DFT results

crystal & space group & system & method & remark & result & observed \\
\hline
rhombohedral MnB$_2$GeO$_6$ & R$\bar{3}$ & ferromagnetic (10$\bar{1}$0) planes stacked antiferromagnetically & HISS & - & maximum spin magnetic moment on a single atom 4.533 Bohr magnetons; energy relative to the FM-initialized state -0.82 meV per Mn atom & - \\
tetragonal ordered SrCoGe$_{0.5}$Si$_{0.5}$ & P4mm & - & vdW-DF2 & - & N(E) within ~0.2 eV of E$_F$ 0.596 states/eV per atom & - \\
2H-WTe$_2$ & - & at 2 GPa & r2SCAN+rVV10 & doubtful: two programs disagree under rev-vdW-DF2 & m$_h$* (harmonic average over directions) 1.106 m0 & - \\
MgCeRu2P2 & P-3m1 & - & DFT-PBEsol & - & mean atomic volume 16.0 Å^3/atom & - \\
t-HfO$_2$ & - & shear strain of +4.5% between the [001] and [110] directions & r2SCAN0 & - & computed energy gap 7.56 eV & HfO2 (phase not stated): band gap 6.0 eV (gate oxide) \\
cubic MnIr$_2$Ge & Fm$\bar{3}$m & same cell size and shape as ZnIr$_2$Ge & hybrid DFT (HSE06) & - & net magnetization 1.25 μ_B/atom & - \\
tetragonal ordered ZnGe$_{0.5}$Si$_{0.5}$As$_2$ & I$\bar{4}$2m & - & MACE-MPA-0 (machine-learned potential) & without LO-TO splitting & top zone-centre optical mode 361 cm^-1 & - \\
chalcopyrite AgInSe2 & I-42d & -0.5% biaxial strain in the (110) plane & OFR2 & - & strain energy per atom 0.338 meV atom⁻¹; ⟨σ$_∥$⟩ (tension positive) -0.351 GPa & - \\
GaAl4NAs4 & Imm2 & - & DFT-PBEsol & - & formation energy -0.42 eV atom⁻¹ & - \\
tetragonal Cs$_2$BaF$_4$ & I4/mmm & - & mBEEF & - & formation energy -3.39 eV atom⁻¹ & - \\
tetragonal YSc$_2$Ga$_2$N$_5$ & I4/mmm & same cell size and shape as YSc$_2$In$_2$N$_5$ & DFT (r2SCAN) & - & avg. NN distance r$_{NN}$ 2.189 angstrom; mean distance d$_{avg}$ of the 6 nearest atoms from the Ga site 2.328 angstrom & - \\
CsCl-type ScP & - & - & WC & doubtful & average v$_F$ 3.073 10⁵ m/s & - \\